Formula, Space group, Case, experimental value, Theory, Result
tritantalum pentanitride (Ta₃N₅), C2/m, non-spin-polarized, "Ta3N5 (Ti3O5 type, C2/m): density 10.04 g/cm³ (calculated from lattice constants, electron diffraction)", r2SCAN, density 9.89 g/cm³; cohesive energy 7.17 eV/atom
CuMgCoO₃, P2₁/c, -, -, r2SCAN+U, density 5.61 g/cm³; energy above competing phases 62 meV/atom
AlB, R-3m, -, -, r2SCAN, density 2.43 g/cm³; energy above competing phases 267 meV/atom; cohesive energy 4.67 eV/atom; states at Fermi level 0.23 per eV per atom
Co3B7O13I, R3c, -, -, r2SCAN+U, density 4.33 g/cm³; energy above competing phases -20 meV/atom
LaCu₃O₆, R3m, -, -, r2SCAN, density 5.43 g/cm³; energy above competing phases 119 meV/atom; cohesive energy 4.60 eV/atom
Y₂NiAs₂, P6₃/mmc, -, -, r2SCAN, density 6.22 g/cm³; energy above competing phases 36 meV/atom; cohesive energy 5.14 eV/atom; states at Fermi level 0.24 per eV per atom
RuRhAl2, P4/mmm, -, -, r2SCAN, density 8.11 g/cm³; cohesive energy 5.71 eV/atom; states at Fermi level 0.361 per eV per atom
manganous ferrite (MnFe₂O₄), R3m, -, "MnFe2O4 (spinel, Fd-3m): density 4.87 g/cm³ (X-ray density)", r2SCAN+U+rVV10, density 4.76 g/cm³; energy above competing phases 107 meV/atom
TiAu₂, I4/mmm, -, -, r2SCAN, density 14.49 g/cm³; cohesive energy 4.33 eV/atom; states at Fermi level 0.415 per eV per atom
La₃Co₂C₃, P2₁/c, -, -, r2SCAN, density 6.44 g/cm³; energy above competing phases 14 meV/atom; cohesive energy 5.75 eV/atom; states at Fermi level 0.46 per eV per atom
CdZn₂TeSe₂, Imm2, -, -, r2SCAN+rVV10, density 5.62 g/cm³; cohesive energy 2.78 eV/atom
SrAu₅Al₂As, Pmmn, -, -, r2SCAN, density 11.31 g/cm³; energy above competing phases 52 meV/atom; cohesive energy 3.74 eV/atom; states at Fermi level 0.20 per eV per atom
Li₃C₂Br, Cm, -, -, r2SCAN, density 2.10 g/cm³; energy above competing phases 60 meV/atom; cohesive energy 4.13 eV/atom
TaB6, P-3m1, -, -, r2SCAN, density 6.74 g/cm³; energy above competing phases 97 meV/atom; cohesive energy 6.69 eV/atom; states at Fermi level 0.14 per eV per atom
Sc₃InSe₄, Pm, -, -, r2SCAN+rVV10, density 5.07 g/cm³; energy above competing phases 25 meV/atom; cohesive energy 4.97 eV/atom; states at Fermi level 0.29 per eV per atom
SmAgUO₅, Pbca, -, -, r2SCAN, density 8.12 g/cm³; energy above competing phases 33 meV/atom
Sc₂MoO₆, I-42m, non-spin-polarized, -, r2SCAN, density 4.29 g/cm³; cohesive energy 6.44 eV/atom
CaCu₄Mn₂O₈, I4/mmm, -, -, r2SCAN+U, density 4.42 g/cm³; energy above competing phases 143 meV/atom
Lu₂Zn₂O₅, C2/m, -, -, r2SCAN, density 7.67 g/cm³; energy above competing phases 129 meV/atom; cohesive energy 5.61 eV/atom
Ru₂Pd₃Sb₅, Pmn2₁, -, -, r2SCAN+rVV10, density 9.65 g/cm³; energy above competing phases 39 meV/atom; cohesive energy 4.39 eV/atom; states at Fermi level 0.37 per eV per atom
Cs2AgO(NO3), P1, no spin, -, r2SCAN, density 4.35 g/cm³; cohesive energy 3.47 eV/atom
LaYMgO₄, Pnma, -, -, r2SCAN, density 5.74 g/cm³; energy above competing phases 158 meV/atom; cohesive energy 6.41 eV/atom
ZnPdScF7, P21/c, -, -, r2SCAN, density 4.93 g/cm³; cohesive energy 4.45 eV/atom
Re₃B, R-3c, -, "Re3B (orthorhombic, Cmcm): density 19.36 g/cm³ (theoretical density)", r2SCAN, density 18.44 g/cm³; energy above competing phases 236 meV/atom; cohesive energy 7.19 eV/atom; states at Fermi level 0.56 per eV per atom
InMoO3, P21/c, -, -, r2SCAN, density 6.11 g/cm³; energy above competing phases 86 meV/atom; cohesive energy 5.11 eV/atom; states at Fermi level 0.13 per eV per atom
Mg2(BO3)(OH), P21, -, -, r2SCAN+rVV10, density 2.15 g/cm³; energy above competing phases 90 meV/atom; cohesive energy 5.48 eV/atom
Bi₆IrO₁₂, P-1, -, -, r2SCAN, density 9.65 g/cm³; energy above competing phases 22 meV/atom; cohesive energy 4.06 eV/atom
Ag₂ZnCoS₃, P6₃/mmc, -, -, r2SCAN+rVV10, density 6.10 g/cm³; energy above competing phases 349 meV/atom; cohesive energy 3.34 eV/atom; states at Fermi level 0.25 per eV per atom
MgFeGa, Cmcm, -, -, r2SCAN, density 5.37 g/cm³; energy above competing phases 27 meV/atom; cohesive energy 3.19 eV/atom; states at Fermi level 0.36 per eV per atom
La₂CoAs₄, Pm, -, -, r2SCAN, density 6.48 g/cm³; energy above competing phases 173 meV/atom; cohesive energy 4.43 eV/atom; states at Fermi level 0.36 per eV per atom
Hf₂PNS, R-3m, -, -, r2SCAN+rVV10, density 8.31 g/cm³; energy above competing phases 220 meV/atom; cohesive energy 6.50 eV/atom; states at Fermi level 0.18 per eV per atom
AgInO(AsO4), P-1, -, -, r2SCAN+rVV10, density 5.94 g/cm³; energy above competing phases 63 meV/atom; cohesive energy 4.13 eV/atom